NbRuCu in I4mm, #107, (110) slab, 11.4 Å thick by r2SCAN+D3(BJ)-ATM => calculated band gap Eg 0.00 eV
AgSbS2 in Pnma, #62, (010) slab, 9.6 Å thick by r²SCAN => CBM depth below vacuum 4.05 eV